rock salt Zn0.67Mg0.33O with Sn on 2.08% of the cation sites and compensating vacancies on 2.08% of the cation sites, stress-free, one quasi-random Zn30Mg16SnO48 cell by r2SCAN (remark: the same calculation in HSE06 missed its lab check) -> calculated band gap (counting any defect levels) 2.25 eV
O vacancy in the vicinity of the a-InGaZnO4/a-HfO2 interface, 2.4 Å into the amorphous InGaZnO4 from interface 1, at a site bonded to 1 Ga + 2 In + 1 Zn, Fermi level at the VBM of amorphous InGaZnO4, against O2 molecules by HSE06 (remark: one site in one model; includes a wider rearrangement of the stack; not checked against measurements) -> formation energy (charge +1) 0.82 eV, formation energy (charge 0) 3.21 eV
an isolated pair of neutral Ar and Zr atoms, lowest electronic state found by scalar-relativistic r²SCAN -> energy of the next electron configuration found above the lowest (0.3 Å apart) 0.88 eV, energy of the next electron configuration found above the lowest (0.35 Å apart) 0.09 eV, energy of the next electron configuration found above the lowest (0.4 Å apart) 0.55 eV, energy of the next electron configuration found above the lowest (0.45 Å apart) 0.60 eV, energy of the next electron configuration found above the lowest (0.5 Å apart) 0.49 eV, energy of the next electron configuration found above the lowest (0.6 Å apart) 0.59 eV
rutile TiO2 in #136, Pt-for-Ti substitution by r²SCAN with HSE06 band edges (remark: a charge may not be stable) -> zero phonon line (electron capture at charge +1) 2.59 eV, relaxation energy (electron capture at charge +1) 0.50 eV, mean phonon energy (electron capture at charge +1) 82 meV, lower bound on the Huang Rhys factor (electron capture at charge +1) 6.1, classical barrier to nonradiative capture (electron capture at charge +1) 2.17 eV, emission width at 300 K (electron capture at charge +1) 0.50 eV